Simulation summary

Within DFT-PBE, a neutral O vacancy (site 2 of 2) in BaYCu2O5 [P4/mmm] (36-atom cell, from the pure elements) is found to have a formation energy of 0.74 eV. Within PBE+D3(BJ), a neutral missing molybdenum atom (VMo) (site 1 of 3) in Mo3 S6 Se2 W1 [P3m1] (36-atom supercell, referenced to the pure elements) is found to have a formation energy of 6.83 eV. A neutral arsenic antisite on the gallium site (AsGa) in CuAu-ordered GaAlAs2 [P-4m2] (64-atom supercell, referenced to the pure elements) was studied in DFT-r2SCAN (remark: doubtful: it includes the strain energy of another functional's geometry), where its formation energy equals 2.51 eV. Within SevenNet-l3i5 (machine-learned potential), neutral hydrogen at an interstitial site (H_i) in monoclinic ZrO2 [P21/c] (zirconium-rich, 24 atoms/cell) is found to have a formation energy of 1.47 eV. A neutral Si vacancy in WMoCSi [P3m1] (36-atom cell, from the pure elements) was studied in PET-OMat-S (machine-learned potential), where its formation energy equals 1.69 eV. A neutral missing cobalt atom (VCo) in Co1 Ni1 [R-3m] (cobalt-rich, 32 atoms/cell) was studied in DFT-r2SCAN, where its formation energy equals 1.66 eV. A neutral missing oxygen atom (VO) (site 2 of 3) in β-Y2Si2O7 (33-atom supercell, referenced to the pure elements) was studied in SevenNet-l3i5+D3(BJ) (machine-learned potential), where its formation energy equals 6.02 eV. Within DFT-PBEsol, a neutral missing germanium atom (VGe) in Ge1 Hf1 O4 [C2/c] (24-atom supercell, referenced to the pure elements) (remark: doubtful: it relaxed to a cell whose proportions differ from the given one's by over 8%) is found to have a formation energy of 11.29 eV. A neutral missing antimony atom (VSb) in Sb2 Ti3 W3 [R32] (32-atom supercell, referenced to the pure elements) was studied in PET-MAD-S 1.6 (machine-learned potential), where its formation energy equals 4.05 eV. A neutral missing silicon atom (VSi) (next to 7 Co, 5 Ge and 1 Si) in Co2 Ge1 Si1 [P21] (32-atom supercell, referenced to the pure elements) was studied in DFT-PBEsol, where its formation energy equals 2.63 eV. Within DFT-PBEsol, a neutral oxygen self-interstitial (O_i) in Ba2 O6 Ta1 Ti1 [P4/mmm] (30-atom supercell, referenced to the pure elements) is found to have a formation energy of -0.79 eV. Within SevenNet-l3i5+D3(BJ) (machine-learned potential), a neutral indium antisite on the aluminum site (InAl) (site 2 of 3) in Al3 In1 N6 Sc2 [Cm] (36-atom supercell, referenced to the pure elements) is found to have a formation energy of 3.54 eV. A neutral selenium antisite on the tungsten site (SeW) (next to 2 S and 4 Se) in Nb1 S4 Se4 W3 [Pm] (24-atom supercell, referenced to the pure elements) was studied in DFT (LDA) (remark: doubtful: it includes the strain energy of another functional's geometry), where its formation energy equals 5.19 eV. Within MACE-MPA-0 (machine-learned potential), a neutral missing oxygen atom (VO) (site 3 of 3) in O6 Si2 Sn1 [C2] (36-atom supercell, referenced to the pure elements) is found to have a formation energy of 4.19 eV. Within MACE-MPA-0 (machine-learned potential), a neutral aluminum antisite on the indium site (AlIn) in Al1 In1 Sb2 [R3m] (28-atom supercell, referenced to the pure elements) is found to have a formation energy of -0.13 eV. Within DFT-PBE, a neutral N interstitial in In4AlGaN6 [Cm] (36-atom cell, from the pure elements) is found to have a formation energy of 2.98 eV. Within DFT-PBE, neutral fluorine at an interstitial site (F_i) in Ge4 S1 Te3 [Cm] (32-atom supercell, referenced to the pure elements) is found to have a formation energy of -2.08 eV. Within PBE+rVV10L, a neutral O vacancy (6-fold site) in BaPbZr2O6 [Amm2] (30-atom cell, from the pure elements) (remark: doubtful: it includes the strain energy of another functional's geometry) is found to have a formation energy of 6.31 eV. A neutral S vacancy (site 1 of 6) in CdZn5S6 [P3m1] (36-atom cell, from the pure elements) was studied in PBE+D3 (remark: doubtful: it includes the strain energy of another functional's geometry), where its formation energy equals 3.77 eV. Within DFT-PBEsol, a neutral missing gallium atom (VGa) in Al1 As1 Ga1 N1 [P3m1] (36-atom supercell, referenced to the pure elements) is found to have a formation energy of -0.34 eV. Neutral fluorine at an interstitial site (F_i) in C2 Si1 Ta1 [P63mc] (32-atom supercell, referenced to the pure elements) was studied in DFT-PBEsol, where its formation energy equals -1.87 eV. Within MACE-MPA-0 (machine-learned potential), a neutral gallium antisite on the phosphorus site (GaP) in Al3 As2 Ga1 P1 Sb1 [Pm] (32-atom supercell, referenced to the pure elements) is found to have a formation energy of 1.89 eV. A neutral Sb-on-Ga antisite in GaAlPSb [R3m] (28-atom cell, from the pure elements) was studied in DFT-PBE, where its formation energy equals 1.40 eV. A neutral indium antisite on the aluminum site (InAl) in Al1 In1 N2 [P3m1] (36-atom supercell, referenced to the pure elements) was studied in BLYP (remark: doubtful: it includes the strain energy of another functional's geometry), where its formation energy equals 3.76 eV. A neutral germanium antisite on the silicon site (GeSi) (site 2 of 3) in Ge7 Si3 [Cm] (silicon-rich, 30 atoms/cell) was studied in DFT-PBEsol, where its formation energy equals -0.06 eV. A neutral missing arsenic atom (VAs) (next to 2 Al) in Al1 As3 Ba3 [Cmce] (28-atom supercell, referenced to the pure elements) was studied in DFT-r2SCAN (remark: doubtful: it includes the strain energy of another functional's geometry), where its formation energy equals 3.28 eV. Within DFT (LDA), neutral oxygen at an interstitial site (O_i) in Cu3 Ge1 [P-6m2] (copper-rich, 36 atoms/cell) (remark: doubtful: it includes the strain energy of another functional's geometry) is found to have a formation energy of -1.25 eV. Within DFT-PBE, a neutral carbon antisite on the nitrogen site (CN) in C1 N2 Nb3 [P-6m2] (24-atom supercell, referenced to the pure elements) (remark: doubtful: it includes the strain energy of another functional's geometry) is found to have a formation energy of 2.06 eV. A neutral Ge vacancy (site 2 of 2) in ScGe2SbTe5 [P3m1] (36-atom cell, from the pure elements) was studied in SevenNet-0 (machine-learned potential) (remark: doubtful: it includes the strain energy of another functional's geometry), where its formation energy equals 0.20 eV. Within rVV10, a neutral chromium self-interstitial (Cr_i) in Cr1 Si1 Te3 [R-3] (30-atom supercell, referenced to the pure elements) is found to have a formation energy of 1.61 eV. Within DFT-PBEsol, a neutral vanadium antisite on the tantalum site in Mo1 Ta1 V4 [F-43m] (24-atom supercell, referenced to the pure elements) is found to have a formation energy of 0.74 eV. Within DFT-PBE, a neutral C-on-Si antisite (site 3 of 4) in SnSi4C5 [R3m] (40-atom cell, from the pure elements) (remark: doubtful: it includes the strain energy of another functional's geometry) is found to have a formation energy of 4.18 eV.